DFT results

Q: What does r2SCAN+U give for BaMn<sub>2</sub>O<sub>14</sub>P<sub>4</sub> in P-1?
A: The heat capacity per unit mass at constant volume and 298 K is 0.568 J g⁻¹ K⁻¹.